First-principles data

Task: estimate the ωB97M-V//r2SCAN+rVV10 with a CCSD(T) cluster correction result for the reaction OH* + MeSO3H → O3SMe* + H2O (MeSO3H = methanesulfonic acid) on amorphous SiO2 with 4.1 OH per nm² (1.45 nm² cell) (remark: r2SCAN+rVV10 missed its lab check on barriers; one patch of a glass that a learned potential made; the slab has a lower form).
Answer: TS energy relative to separated reactants -0.48 eV